Rb2AgInF6 (Fm-3m): calculated and measured properties

Lattice constant a: calculated: r²SCAN 8.919 Å; GGA-PBEsol 8.899 Å; HSE 9.014 Å | expt.: 8.897 Å (cubic elpasolite)